formula, case, theory, remark, reaction energy (negative = exothermic) [eV], ΔE to the best-site product found [eV]
clean InAs(110), "reaction Te (adatom) + As (top layer) → Te (top layer) + As (adatom) (an adatom's exchange into the top layer), 1.57 nm² cell", RPBE//r2SCAN+rVV10, not checked against measurements, 0.27, 0.21